First-principles data

According to HSE06, La on Hf's site in HfO2 [Pca21] (charge 0, spin 1/2, about C1 symmetry, nucleus: Hf with 7 O at 2.03 to 2.27 Å, 4.01 Å from the atom with the most spin) (remark: a lower, rearranged state exists; the electron may be partly the host's own) has a net spin within the atom's Voronoi cell of 0.007 electrons, a p contribution to the site's PAW-sphere spin magnetisation of 0.002 electrons and a d contribution to the site's PAW-sphere spin magnetisation of 0.003 electrons. At the rev-vdW-DF2 level, an ordered monolayer of the phosphonic acid C12H11O3P (R-PO(OH)2 → RPO3H* + H*, R = biphenyl-4-yl, H* on a surface anion) on clean (10-10) facet of AlN (3.24 molecules per nm², 1 per cell) (remark: this kind of calculation missed its lab check; such tilts were far too large; protons moved, so the layer isn't quite the equation's product) shows a chain tilt with respect to the substrate normal of 43 deg.